DFT results

Compound  Symmetry  System  Method  Remark  Formation energy [eV per atom]
C44H34N2Se6  P-1  -  DFT-LDA  doubtful: it includes the strain energy of another functional's geometry  0.02
Zr2NbB4  Immm  -  HSE  doubtful: it includes the strain energy of another functional's geometry  -0.87
BaCaPd2Si2  P4mm  -  r²SCAN  -  -0.66
Sn8Ge3C5  Pm  -  GGA-PBEsol  -  0.63
triclinic As1 In3 Te4 Zn1  P1  39% unlike-species pairs, P1 ordering  PET-OMat-S (machine-learned potential)  -  -0.35
triclinic H16 O4 P2 Sn6  P1̄  -  HSE06+D3(BJ)  doubtful: it includes the strain energy of another functional's geometry  -0.19
tetragonal ordered Cs₁.₅Rb₀.₅Se  P4̄m2  -  r²SCAN  -  -1.28
orthorhombic Al1 As1 Bi3 Ga3  Pmm2  -  DFT-LDA  -  -0.06
monoclinic Fe1 Te4 Ti2  C2/m  -  GGA-PBEsol  -  -0.55
trigonal Ca3 Hf1 Mn2 O9  P3̄m1  -  r²SCAN  -  -2.95
Ti6RuTeSe  P-62m  -  HSE  doubtful: it includes the strain energy of another functional's geometry  -0.62
Pd2Ag3  R-3m  -  GGA-PBEsol  -  -0.05
orthorhombic Hf3 N1 P1  Cmcm  -  optPBE-vdW  -  -1.38
orthorhombic ordered Mo₀.₅W₀.₅NbSe₄  Pmm2  -  r2SCAN+D3(BJ)  -  -0.82
MgCdZn2O4  Pm  -  MACE-MPA-0 (machine-learned potential)  -  -1.74
hexagonal Ba1 Pb2  P6/mmm  -  HSE  doubtful: it includes the strain energy of another functional's geometry  -0.47